[Ga(C2H3N3)(H2O)5]3+ cation in aqueous media, octahedral, singlet, ligand bound by 1 ring N, protonated at ring N; ligand, in any protonation state: 1,2,4-triazole by B3LYP-D4/C-PCM with no outer waters => bond distance from Ga to the endocyclic N atom of the ligand 1.998 Å, shortest gallium–water bond length 2.007 Å, longest Ga–OH2 bond length 2.023 Å